Simulation summary

Task: estimate the ωB97M-V//ωB97X-D3(BJ) result for gaseous CrS⁻ (sextet, anion of: chromium monosulfide) (remark: the quartet is spin-contaminated, so the true gap may differ much).
Answer: quartet-state electronic energy with respect to the sextet state 0.41 eV

Q: What does PBE0-D3(BJ)//ωB97X-D3(BJ) give for gaseous WI2⁻ (sextet, anion of: tungsten diiodide)?
A: The quartet-state electronic energy with respect to the sextet state is 0.82 eV.

Task: estimate the PBE0-D3(BJ)//ωB97X-D3(BJ) result for gaseous WMe (name: methyltungsten).
Answer: quartet-state electronic energy with respect to the sextet state 0.72 eV

Q: What does B2GP-PLYP-D3(BJ)//ωB97X-D3(BJ) give for gaseous FeCl2(CO)3⁺ (sextet, cation of: tricarbonyldichloroiron) (remark: a ground state's spin is unsure)?
A: The quartet-state electronic energy with respect to the sextet state is 0.05 eV.